DFT results

Formula; Symmetry; Theory; Result
NbMn2 Laves phase; -; LDA; "spin moment of Nb 0.00 μB; spin moment of Mn 0.00 μB"
C15 NbCr2; Fd-3m; RPBE; "spin moment of Nb 0.00 μB; spin moment of Cr 0.00 μB"
NbCo3; P6_3mc; PBE0; "spin moment of Nb 0.53 μB; spin moment of Co 2.16 μB"
Nb3Au; Pm-3n; optB88-vdW; spin moment of Nb 0.00 μB
lacunar spinel GaNb4S8; -; AM05; spin moment of Nb 0.00 μB
A15 triniobium aluminide; Pm-3n; RPBE; spin moment of Nb 0.00 μB
C14 NbFe2; -; HSEsol; "spin moment of Nb 0.51 μB; spin moment of Fe 3.01 μB"